Calculated properties

cubic K2VNbO6 (Fm-3m) | HSE06 | calculated band gap: 1.69 eV
NiB (P63/mmc), +1% biaxial strain in the (0001) plane | PET-OMat-S (machine-learned potential) | energy relative to the unstrained cell: 2.057 meV/atom | mean in-plane stress, positive in tension: 3.340 GPa